Calculated properties

At the r²SCAN level, a Ga atom (bonded to 4 O; 3.62 Å from the defect) at an O vacancy holding one H (charge +1; as H on metal; the missing O was bonded to 2 In and 2 Ga; nearest metals Ga at 1.8 Å, In at 2.1 Å, Ga at 2.3 Å, In at 2.5 Å and In at 3.6 Å) in a-InGaZnO$_4$ (cooling rate 270 K/ps) (remark: such values missed their lab check; a learned potential made the glass) shows a ⁷¹Ga quadrupolar coupling constant C_Q of 18.6 MHz and an EFG tensor asymmetry of 0.64.